| formula | method | nearest-neighbour Ga–Ga distance [Å] | min. Ga–O distance, d_min [Å] | nearest-neighbour O–O distance [Å] |
|---|---|---|---|---|
| β-Ga2O3 (111) twin boundary | r²SCAN | 2.89 | 1.81 | 2.53 |